Simulation summary

formula	space group	system	method	remark	result
additional N atom in a-MoN	-	ensemble average over cells, tunneling effects ignored	r2SCAN + harmonic transition-state theory	not checked against measurements; the glass itself settled at a saddle, which makes this unsure; a most stable site has a host atom moved to another place, and a lower one may have been missed; one hop may have a higher saddle; the chain of hops may not join up in DFT; leaves out a cell with no converged saddle; exchange with the host's own atoms wasn't searched, and may be easier; for H in metallic glasses such barriers are mostly above the measured ones; a learned potential made the glass; may be off by several orders of magnitude	log₁₀(D/m² s⁻¹) at 25 °C -48.8; log₁₀(D/m² s⁻¹) at 100 °C -40.3; log₁₀(D/m² s⁻¹) at 400 °C -25.3
additional O atom in a-Ti37Al27C36	-	ensemble average over cells, tunneling effects ignored	RPBE + harmonic transition-state theory on rescaled r2SCAN geometries and vibrations	not checked against measurements; the glass itself settled at a site, which makes this unsure; a site's energy may be too low, if the glass itself settled; a most stable site has a host atom moved to another place, and a lower one may have been missed; for H in metallic glasses such barriers are mostly above the measured ones; a learned potential made the glass; may be off by several orders of magnitude	log₁₀(D/m² s⁻¹) at 25 °C -31.3; log₁₀(D/m² s⁻¹) at 100 °C -26.4; log₁₀(D/m² s⁻¹) at 400 °C -17.6
Ni3Al	No. 221	C(i) diffusion	r2SCAN + harmonic transition-state theory	not checked against measurements; run without spin, though r2SCAN would give the crystal moments	log₁₀ D (D in m²/s) at 100 °C -43.7; log₁₀ D (D in m²/s) at 400 °C -26.5; log₁₀ D (D in m²/s) at 800 °C -18.6; Arrhenius activation energy Ea of diffusion at 400 °C 2.85 eV; common logarithm of the diffusion frequency factor D₀ in m²/s at 400 °C -5.2
TiAlN2	No. 141	F(i) diffusion, at rest F takes a site of N and pushes that atom out, in the slowest direction, within the (001) plane	RPBE + harmonic transition-state theory on rescaled r2SCAN geometries and vibrations	not checked against measurements; most of the impurity would be trapped at vacancies, so a measured diffusivity would be lower; reaching this path from the most stable site may cost more	log₁₀ D (D in m²/s) at 100 °C -22.0; log₁₀ D (D in m²/s) at 400 °C -15.3; log₁₀ D (D in m²/s) at 800 °C -12.3; Arrhenius activation energy Ea of diffusion at 400 °C 1.12 eV; common logarithm of the diffusion frequency factor D₀ in m²/s at 400 °C -6.9
Os	No. 194	O(i) diffusion, in the direction of most rapid transport, [001]	PBEsol + harmonic transition-state theory on rescaled r2SCAN geometries and vibrations	the same calculation in r2SCAN missed its lab check on diffusivities; most of the impurity would be trapped at vacancies, so a measured diffusivity would be lower; reaching this path from the most stable site may cost more	log₁₀ D (D in m²/s) at 100 °C -26.2; log₁₀ D (D in m²/s) at 400 °C -17.4; log₁₀ D (D in m²/s) at 800 °C -13.4; Arrhenius activation energy Ea of diffusion at 400 °C 1.46 eV; common logarithm of the diffusion frequency factor D₀ in m²/s at 400 °C -6.5
Ru2Al3	No. 139	N(i) diffusion, slowest axis ∥ [001]	r2SCAN+rVV10 + harmonic transition-state theory on rescaled r2SCAN geometries and vibrations	not checked against measurements; reaching this path from the most stable site may cost more	log₁₀ D (D in m²/s) at 100 °C -40.7; log₁₀ D (D in m²/s) at 400 °C -25.0; log₁₀ D (D in m²/s) at 800 °C -17.7; Arrhenius activation energy Ea of diffusion at 400 °C 2.61 eV; common logarithm of the diffusion frequency factor D₀ in m²/s at 400 °C -5.5
TiAl	No. 123	C(i) diffusion, slowest axis ∥ [001]	RPBE + harmonic transition-state theory on rescaled r2SCAN geometries and vibrations	not checked against measurements; run without spin, though r2SCAN would give the crystal moments; reaching this path from the most stable site may cost more	log₁₀ D (D in m²/s) at 100 °C -38.2; log₁₀ D (D in m²/s) at 400 °C -23.4; log₁₀ D (D in m²/s) at 800 °C -16.7; Arrhenius activation energy Ea of diffusion at 400 °C 2.45 eV; common logarithm of the diffusion frequency factor D₀ in m²/s at 400 °C -5.1
PtAl2	No. 225	Cl(i) diffusion	r2SCAN + harmonic transition-state theory	not checked against measurements; a lower, broken-up form of the interstitial isn't counted; an unconverged hop may be higher; the barrier differs much at the rougher settings that chose the path; most of the impurity would be trapped at vacancies, so a measured diffusivity would be lower	log₁₀ D (D in m²/s) at 100 °C -11.6; log₁₀ D (D in m²/s) at 400 °C -9.9; log₁₀ D (D in m²/s) at 800 °C -9.2; Arrhenius activation energy Ea of diffusion at 400 °C 0.27 eV; common logarithm of the diffusion frequency factor D₀ in m²/s at 400 °C -7.9
CuAl2	No. 140	Br(i) diffusion, in the direction of most rapid transport, [001]	RPBE + harmonic transition-state theory on rescaled r2SCAN geometries and vibrations	not checked against measurements; the small cell strains the interstitial, raising its energy; the small cell strains the saddle, raising its energy; the whole cell distorts at a saddle, so it may depend much on the cell's size; one saddle of the network is mostly a move of host atoms, with an assumed prefactor; one hop wasn't confirmed by a DFT saddle, so a barrier may be higher; most of the impurity would be trapped at vacancies, so a measured diffusivity would be lower	log₁₀ D (D in m²/s) at 100 °C -19.2; log₁₀ D (D in m²/s) at 400 °C -13.3; log₁₀ D (D in m²/s) at 800 °C -10.5; Arrhenius activation energy Ea of diffusion at 400 °C 0.98 eV; common logarithm of the diffusion frequency factor D₀ in m²/s at 400 °C -5.9
TiC	Fm-3m	B migration by the interstitial mechanism	PBEsol + harmonic transition-state theory on rescaled r2SCAN geometries and vibrations	not checked against measurements; most of the impurity would be trapped at vacancies, so a measured diffusivity would be lower	log₁₀ D (D in m²/s) at 100 °C -27.6; log₁₀ D (D in m²/s) at 400 °C -18.1; log₁₀ D (D in m²/s) at 800 °C -13.7; Arrhenius activation energy Ea of diffusion at 400 °C 1.58 eV; common logarithm of the diffusion frequency factor D₀ in m²/s at 400 °C -6.3
Ta2C	No. 164	H(i) diffusion, along [001], the slowest diffusion direction, tunneling neglected	r2SCAN+rVV10 + harmonic transition-state theory on rescaled r2SCAN geometries and vibrations	not checked against measurements	log₁₀ D (D in m²/s) at 100 °C -44.5; log₁₀ D (D in m²/s) at 400 °C -27.0; log₁₀ D (D in m²/s) at 800 °C -18.9; Arrhenius activation energy Ea of diffusion at 400 °C 2.91 eV; common logarithm of the diffusion frequency factor D₀ in m²/s at 400 °C -5.2
Ru	No. 194	F(i) diffusion, in the (001) plane, where transport is slowest	r2SCAN + harmonic transition-state theory	not checked against measurements; most of the impurity would be trapped at vacancies, so a measured diffusivity would be lower; reaching this path from the most stable site may cost more	log₁₀ D (D in m²/s) at 100 °C -19.3; log₁₀ D (D in m²/s) at 400 °C -13.5; log₁₀ D (D in m²/s) at 800 °C -10.9; Arrhenius activation energy Ea of diffusion at 400 °C 0.96 eV; common logarithm of the diffusion frequency factor D₀ in m²/s at 400 °C -6.4
NiSi	No. 62	N(i) diffusion, in the direction of most rapid transport, [100]	RPBE + harmonic transition-state theory on rescaled r2SCAN geometries and vibrations	not checked against measurements; one hop wasn't confirmed by a DFT saddle, so a barrier may be higher; reaching this path from the most stable site may cost more	log₁₀ D (D in m²/s) at 100 °C -16.3; log₁₀ D (D in m²/s) at 400 °C -12.1; log₁₀ D (D in m²/s) at 800 °C -10.1; Arrhenius activation energy Ea of diffusion at 400 °C 0.71 eV; common logarithm of the diffusion frequency factor D₀ in m²/s at 400 °C -6.8
additional C atom in a-Ru50Ta50	-	ensemble average over cells, tunneling effects ignored	RPBE + harmonic transition-state theory on rescaled r2SCAN geometries and vibrations	not checked against measurements; for H in metallic glasses such barriers are mostly above the measured ones; a learned potential made the glass; may be off by several orders of magnitude	log₁₀(D/m² s⁻¹) at 25 °C -36.7; log₁₀(D/m² s⁻¹) at 100 °C -30.6; log₁₀(D/m² s⁻¹) at 400 °C -19.9
Hf	No. 194	O(i) diffusion, direction of maximum diffusivity, only weakly anisotropic	PBEsol + harmonic transition-state theory on rescaled r2SCAN geometries and vibrations	the same calculation in r2SCAN missed its lab check on diffusivities	log₁₀ D (D in m²/s) at 100 °C -35.8; log₁₀ D (D in m²/s) at 400 °C -22.6; log₁₀ D (D in m²/s) at 800 °C -16.5; Arrhenius activation energy Ea of diffusion at 400 °C 2.19 eV; common logarithm of the diffusion frequency factor D₀ in m²/s at 400 °C -6.2
ZrSi2	Cmcm	H migration by the interstitial mechanism, no tunneling, in the slowest direction, along [010]	r2SCAN+rVV10 + harmonic transition-state theory on rescaled r2SCAN geometries and vibrations	not checked against measurements; most of the impurity would be trapped at vacancies, so a measured diffusivity would be lower	log₁₀ D (D in m²/s) at 100 °C -14.5; log₁₀ D (D in m²/s) at 400 °C -10.6; log₁₀ D (D in m²/s) at 800 °C -8.8; Arrhenius activation energy Ea of diffusion at 400 °C 0.65 eV; common logarithm of the diffusion frequency factor D₀ in m²/s at 400 °C -5.8
Fe	Im-3m	C migration by the interstitial mechanism, ferromagnetic	r2SCAN + harmonic transition-state theory on rescaled RPBE geometries and vibrations	the same calculation in RPBE missed its lab check on diffusivities; this functional tends to overestimate metals' moments	log₁₀ D (D in m²/s) at 100 °C -20.3; log₁₀ D (D in m²/s) at 400 °C -14.3; log₁₀ D (D in m²/s) at 800 °C -11.5; Arrhenius activation energy Ea of diffusion at 400 °C 1.00 eV; common logarithm of the diffusion frequency factor D₀ in m²/s at 400 °C -6.8
Cu	Fm-3m	H migration by the interstitial mechanism, no tunneling	r2SCAN + harmonic transition-state theory	this method missed its lab check on activation energies	log₁₀ D (D in m²/s) at 100 °C -11.9; log₁₀ D (D in m²/s) at 400 °C -9.4; log₁₀ D (D in m²/s) at 800 °C -8.2; Arrhenius activation energy Ea of diffusion at 400 °C 0.42 eV; common logarithm of the diffusion frequency factor D₀ in m²/s at 400 °C -6.2
Mo	Im-3m	C migration by the interstitial mechanism	PBEsol + harmonic transition-state theory on rescaled r2SCAN geometries and vibrations	the same calculation in r2SCAN missed its lab check on diffusivities	log₁₀ D (D in m²/s) at 100 °C -25.1; log₁₀ D (D in m²/s) at 400 °C -16.8; log₁₀ D (D in m²/s) at 800 °C -13.0; Arrhenius activation energy Ea of diffusion at 400 °C 1.37 eV; common logarithm of the diffusion frequency factor D₀ in m²/s at 400 °C -6.6
Ta	Im-3m	H migration by the interstitial mechanism, no tunneling	RPBE + harmonic transition-state theory on rescaled r2SCAN geometries and vibrations	the same calculation in r2SCAN missed its lab check on activation energies	log₁₀ D (D in m²/s) at 100 °C -9.0; log₁₀ D (D in m²/s) at 400 °C -8.0; log₁₀ D (D in m²/s) at 800 °C -7.5; Arrhenius activation energy Ea of diffusion at 400 °C 0.18 eV; common logarithm of the diffusion frequency factor D₀ in m²/s at 400 °C -6.7
Co	No. 194	H(i) diffusion, ferromagnetic, no tunneling, in the fastest direction, nearly isotropic	PBEsol + harmonic transition-state theory on rescaled RPBE geometries and vibrations	the same calculation in RPBE missed its lab check on activation energies	log₁₀ D (D in m²/s) at 100 °C -15.1; log₁₀ D (D in m²/s) at 400 °C -11.1; log₁₀ D (D in m²/s) at 800 °C -9.3; Arrhenius activation energy Ea of diffusion at 400 °C 0.66 eV; common logarithm of the diffusion frequency factor D₀ in m²/s at 400 °C -6.1
TiAl3	No. 139	O(i) diffusion, near-isotropic diffusion, value for the slowest direction	PBEsol + harmonic transition-state theory on rescaled r2SCAN geometries and vibrations	not checked against measurements	log₁₀ D (D in m²/s) at 100 °C -12.6; log₁₀ D (D in m²/s) at 400 °C -9.7; log₁₀ D (D in m²/s) at 800 °C -8.5; Arrhenius activation energy Ea of diffusion at 400 °C 0.45 eV; common logarithm of the diffusion frequency factor D₀ in m²/s at 400 °C -6.3
NbAl3	No. 139	F(i) diffusion, fast-diffusion direction, parallel to the (001) plane	RPBE + harmonic transition-state theory on rescaled r2SCAN geometries and vibrations	not checked against measurements; a lower path may have been missed; the barrier differs much at the rougher settings that chose the path	log₁₀ D (D in m²/s) at 100 °C -10.9; log₁₀ D (D in m²/s) at 400 °C -9.0; log₁₀ D (D in m²/s) at 800 °C -8.1; Arrhenius activation energy Ea of diffusion at 400 °C 0.32 eV; common logarithm of the diffusion frequency factor D₀ in m²/s at 400 °C -6.6
IrAl	No. 221	N(i) diffusion	r2SCAN + harmonic transition-state theory	not checked against measurements; the real crystal is probably full of vacancies, unlike this ideal one; most of the impurity would be trapped at vacancies, so a measured diffusivity would be lower	log₁₀ D (D in m²/s) at 100 °C -14.3; log₁₀ D (D in m²/s) at 400 °C -10.9; log₁₀ D (D in m²/s) at 800 °C -9.4; Arrhenius activation energy Ea of diffusion at 400 °C 0.56 eV; common logarithm of the diffusion frequency factor D₀ in m²/s at 400 °C -6.7